Computed values

r2SCAN with semicore states predicts that an O atom (bonded to 2 In and 1 Ga at 1.95 to 2.21 Å) in amorphous In-Ga-Zn oxide (In:Ga:Zn = 4:1:1) (defect-free, quenched sample 1) (remark: such values missed their lab check; a learned potential made the glass; the sign means little, as η is near 1) has a quadrupole coupling C_Q of ¹⁷O of -3.45 MHz.

one-shot HSE06 on r2SCAN+rVV10 orbitals and geometries predicts that an unsupported ultrathin film of alpha-phase Ga₂O₃ (corundum, R3̄c) consisting of 6 cation layers parallel to (112̄0) (indices for (a, b, c) = (5.0, 5.0, 13.4) Å, 4 H₂O(ads) per 39 Å² on each side) (remark: not checked against measurements) has an energy relative to the bulk β (C2/m) phase and free H2O at 0 K of 4.3 meV per cation and an energy of the crystal that it was cut from relative to the bulk β (C2/m) phase of 72.4 meV per cation.

r2SCAN on HSE06 geometries gives a substitutional copper impurity at the hafnium site in HfZrO₄ in Pc (polar orthorhombic phase, Hf and Zr in alternate (001) planes, charge -2, spin 1/2, about C1 symmetry, nucleus: O with 2 Zr at 1.95 to 2.05 Å and 1 Cu at 2.21 Å, 2.21 Å from the atom with the most spin) a net spin on the atom (in its Voronoi cell) of -0.003 electrons.

PBE0-D3(BJ) predicts that the gas-phase reaction AlMe2Et → AlMeEt + Me has a Al-C distance to the leaving ligand in the reactant of 1.958 Å, a total Wiberg-Mayer bond order to the leaving ligand of 0.83, a relaxed force constant of the bond that breaks of 225 N/m, a Bader charge on the leaving ligand in the reactant of -0.77 e and an electronic dissociation energy to unrelaxed fragments of 385 kJ/mol.

scalar-relativistic MP2 predicts that a free pair of neutral nitrogen atoms (lowest potential curve found, separated-atom asymptote set to zero) (remark: not checked against measurements) has an interaction energy (0.05 Å apart) of 10183.2 eV, an interaction energy (0.07 Å apart) of 6526.7 eV, an interaction energy (0.1 Å apart) of 3924.6 eV, an interaction energy (0.125 Å apart) of 2770.7 eV, an interaction energy (0.15 Å apart) of 2036.3 eV and an interaction energy (0.2 Å apart) of 1193.6 eV.

ωB97X-D3(BJ) gives gaseous MoCl5(NHMe)⁻ (doublet, anion of: pentachloro(methylamido)molybdenum) a largest Cl-Mo-N angle of 170 degrees.

RPBE//r2SCAN+rVV10 predicts that the reaction N(surface) + 3 HCl(g) → 3 Cl(surface) + NH3(g) on reconstruction of the clean β-phase Si₃N₄ (0001) face, with 2.0 N removed per nm² and 3 Cl put in place of each (surface area of 1.50 nm² per cell) (remark: not checked against measurements; a rebuilt layer, which a real surface needn't reach; its edge-sharing tetrahedra may be unusually reactive) has a mean reaction energy (from zero up to this coverage) of -6.18 eV and a mean reaction energy (from 1.3 per nm² up to this coverage) of -6.61 eV.

ωB97M-V without VV10//ωB97X-D3(BJ) gives gaseous InMe2(NHtBu) (name: (tert-butylamido)dimethylindium) (remark: not checked against measurements) a mean static electronic polarizability of 18.4 Å³.

harmonic transition-state theory on optB88-vdW//rev-vdW-DF2 predicts that SiClF₂* ⟶ SiF₂* + Cl* at the Si-terminated (011) facet of RhSi (MnP structure type, lattice constants b < a < c) (remark: the same calculation in rev-vdW-DF2 missed its lab check on barriers; no saddle was found on the path) has a log10 of the forward rate constant in s⁻¹ (200 °C) of 12.9, a log10 of the forward rate constant in s⁻¹ (300 °C) of 13.0, a log10 of the forward rate constant in s⁻¹ (400 °C) of 13.1 and a log10 of the backward rate constant in s⁻¹ (300 °C, per site at unit coverages) of 8.7.

r2SCAN on r2SCAN+rVV10 geometries gives a surface N atom (bonded to 3 Al, and to In of the adsorbate; level with the adsorbate-free surface's top heavy atom; one of 2 alike) beside reacted InMe3 (split into CH3In (on N) and 2 × CH3 (on Al)) on bare AlN (101̄0) substrate (adsorption density 1.08 nm⁻²) (remark: other products may be lower) a Bader charge of N (ground state) of -2.19 e and a Bader charge of N (with the core hole, counting its charge) of -1.68 e.

ωB97X-D3(BJ) gives the gas-phase silylation TiBr4 + SiH4 → Ti(SiH3)Br3 + HBr an activation entropy at 298 K and 1 bar (from separated reactants, singlet path) of -122.4 J/(mol K) and a zero-point contribution to the activation enthalpy (from separated reactants, singlet path) of -2.9 kJ/mol.

r2SCAN+rVV10 gives m-phase Hf₀.₅Zr₀.₅O₂ (P21/c) containing yttrium at 9.38% and phosphorus at 9.38% of all cations (stress-free, Hf₁₃Zr₁₃Y₃P₃O₆₄ SQS supercell, one configuration) (remark: not checked against measurements; a more distorted form of the stress-free monoclinic phase is lower) a mean optical permittivity of 4.49.